Simulation summary

the aqueous cleavage of the Si-Cl bond of Si(OSiH3)3-Cl (a cluster model of SiO2 with leftover Cl) by HF, 3 further explicit waters, etchant at 1 mol/L, an alternative to the lowest path found, associative path by r2SCAN-D4/SMD//B3LYP-D4 (remark: this method missed its lab check) -> activation free energy at 25 °C (largest rise from the reactants or any earlier minimum) 48.8 kJ/mol